DFT results

1. Zr4O [R-3], neutral V_O (site 2 of 2), 30-atom host supercell, Zr-rich regime: PET-OMat-S (machine-learned potential) energy of formation 0.09 eV
2. Cu6Pd2Sn3 [C2/m]: HSE06 hybrid DFT volume per atom 15.1 A^3/atom
3. Si2GeSn [P1], Sb_Sn (next to 4 Si), 1 out of 8: DFT-LDA (remark: doubtful: it includes the strain energy of another functional's geometry) ΔE_sub 0.22 eV
4. WMo2C3 [P-62m], P substituting for C, 1 in 18: r²SCAN+D3(BJ)-ATM+SOC density of states within about 0.4 eV of the Fermi energy 0.186 states/eV per atom
5. RhAsS [P2_13]: r2SCAN meta-GGA E_form -0.75 eV atom⁻¹
6. Rb2NaMnO4 [P2_1/m], Ru_Mn, 1 out of 4: DD-RSH-CAM computed widest DOS gap near the Fermi level E_F 4.205 eV, computed highest occupied to lowest unoccupied eigenvalue gap 4.205 eV, net spin magnetic moment per cell 7 Bohr magnetons, maximum atom-resolved spin moment 2.329 Bohr magnetons
7. ScTiNi4Al2 [P4/mmm], Zr_Ti, 1 out of 4: DFT (PBEsol) ΔE_sub 0.19 eV
8. Ti4Co7Ge6 [Im-3m], neutral H_i, 34-atom supercell: DFT-LDA (remark: doubtful: the average over energy may be far from the value at the Fermi level itself, and can even change the other way) density of states within about 0.4 eV of the Fermi energy 0.807 states/eV per atom
9. juangodoyite Na2CuC2O6: DSH computed highest occupied to lowest unoccupied eigenvalue gap 8.087 eV, maximum atom-resolved spin moment 0.876 Bohr magnetons
10. InGa3N2As2 [Pm], neutral V_As (next to 4 Ga), 32-atom supercell: DFT (PBEsol) density of states within about 0.4 eV of the Fermi energy 0.098 states/eV per atom
11. BaHfN2 [P4/nmm], Ta substituting for Hf, 1 in 8: r²SCAN+rVV10 (remark: doubtful) net spin magnetic moment per cell 0.407 Bohr magnetons, maximum atom-resolved spin moment 0.050 Bohr magnetons
12. Sc2Pd2Ag [P4/mbm], neutral Sc_Ag, relative to the pure elements, supercell of 30 atoms: r²SCAN+SOC (remark: doubtful: it includes the strain energy of another functional's geometry) energy of formation -0.42 eV
13. IrCuAl2 [Cmme], neutral Al-on-Cu antisite, 32-atom cell: r2SCAN meta-GGA density of states within about 0.4 eV of the Fermi energy 0.226 states/eV per atom
14. Ba2RuAlO6 [R-3m], neutral V_O (site 2 of 2), relative to the pure elements, supercell of 40 atoms: MACE-MPA-0 (machine-learned potential) (remark: not the ground state) energy of formation 2.94 eV
15. HfNiGe(100) surface [Pnma], 6.4 Å thick film: HSE06 hybrid DFT workfunction 4.50 eV
16. LaZn3N3 [P6_3/mmc], Ga_Zn (4-fold site), 1 out of 18: WC (remark: doubtful) net spin magnetic moment per cell 0.236 Bohr magnetons, maximum atom-resolved spin moment 0.039 Bohr magnetons
17. LaRhNP [P4/nmm]: HSE06 hybrid DFT (remark: doubtful: it includes the strain energy of another functional's geometry) E_form -1.44 eV atom⁻¹
18. YTi2Pd9 [P4/mmm], Pt substituting for Pd (site 4 of 4), 1 in 18: HSE06 hybrid DFT (remark: doubtful: it includes the strain energy of another functional's geometry) ΔE_sub -0.32 eV
19. Ti2GaGe3(110) surface [Amm2], 7.7 Å thick film: HSE06 hybrid DFT (remark: doubtful: it includes the strain energy of another functional's geometry) surface energy 1.38 J m⁻²
20. 4H-SiC(10-10) surface, 5.3 Å film with H-terminated surfaces: GLLB-SC computed lowest direct band-gap energy E_dir 5.024 eV [lab value: bulk SiC (3C, F-43m): smallest direct gap 6.0 eV (298 K)]
21. In2VO5(001) surface [Cmcm], 15.4 Å thick film: r²SCAN+D3(BJ)-ATM net spin moment 0.12 μ_B/atom
22. RuNbO4 [I4_1md]: r2SCAN meta-GGA density of states within about 0.4 eV of the Fermi energy 0.232 states/eV per atom, degree of spin polarisation around E_F -37.61 %, maximum atom-resolved spin moment 0.661 Bohr magnetons
23. AgPbAsS3(001) surface [P2_1/c], 10.8 Å thick film: HSE12 computed lowest direct band-gap energy E_dir 2.741 eV
24. Co3IrAl2Ga2 [Pmmm]: HSE06 hybrid DFT degree of spin polarisation around E_F -22.55 %, maximum atom-resolved spin moment 1.381 Bohr magnetons